DFT results

Q: What does DFT-r2SCAN give for the (110) surface of SrCd2 [Imma] (8.5 Å film)?
A: The work function is 3.0 eV.

Task: estimate the TASK result for the (100) surface of Al3PAsSb [C2221] (8.7 Å film).
Answer: work function 4.7 eV